Calculations on the Ti–vacancy complex (Ti_{Mg}–V_{O}) in MgO (Fm-3m) (charge 0, spin 1, about C4v symmetry, nucleus: Ti with 5 O at 2.14 to 2.27 Å, part of the defect and with the most spin) with HSE06 (remark: not checked against measurements) yield a ⁴⁷Ti QCC of -30.3 MHz and an EFG asymmetry parameter η of 0.00.
With HSE06, we obtain for a Cr substitutional on Ti in rutile (TiO2) (charge +1, spin 1/2, about C1 symmetry, nucleus: Ti with 6 O at 1.92 to 2.00 Å, 2.96 Å from the atom with the most spin) (remark: not checked against measurements) a ⁴⁷Ti QCC of -23.7 MHz and an EFG asymmetry parameter η of 0.19.
Calculations on S on O's site next to Ti on Hf's site in monoclinic HfO2 (P21/c) (charge -1, spin 1/2, on the O site with 3 Hf at a mean 2.08 Å, about C1 symmetry, nucleus: Ti with 5 O at 1.91 to 2.20 Å and 1 S at 2.31 Å, part of the defect and with the most spin) with HSE06 (remark: not checked against measurements) yield a ⁴⁷Ti QCC of 48.7 MHz and an EFG asymmetry parameter η of 0.80.